With r2SCAN+rVV10, we obtain for TaIrCoAl (P4mm) an electronic DOS in a window of about ±0.4 eV centered on the Fermi energy of 0.576 states/eV per atom.